DFT results

HSE06 gives Cd5MgS4SeTe [#6] (remark: doubtful: it includes the strain energy of another functional's geometry) an energy of mixing from Cd5MgS4Se2 and Cd5MgS4Te2 in the Pmm2 structure of 0.723 meV/atom.